compound	theory	remark	lg(k_rev/s⁻¹) at 300 °C, site-normalised, unit coverages
elementary step MoF5* + SiI3* → MoF4* + SiFI3* on Si-terminated Mo5Si3(110)	harmonic transition-state theory on optB88-vdW//rev-vdW-DF2	the same calculation in rev-vdW-DF2 missed its lab check on barriers; a lower minimum than the products' lies just after the saddle	12.6